- gas-phase ligand exchange between InH(CH3)2 and AlH3 to form InH2(CH3) and AlH2(CH3): ωB97X-D3(BJ) In-H distance (new bond in the first product) 1.73 Å, In-H Mayer bond order (new bond in the first product) 0.94, Hirshfeld charge on the In in the first product 0.50 e, Al-C distance (new bond in the second product) 1.95 Å, Al-C Mayer bond order (new bond in the second product) 1.07, Hirshfeld charge on the Al in the second product 0.52 e